r²SCAN run on Ta₄Ru₅Zn intermetallic (P4/mmm, #123) (remark: metallic, and in good metals electrons carry most of the heat) finished: bulk over shear modulus = 3.38, longitudinal sound speed = 4.93 km/s, transverse sound speed = 2.27 km/s, mean sound speed = 2.56 km/s, Debye temperature = 307 K, minimum lattice thermal conductivity = 0.86 W/(m K)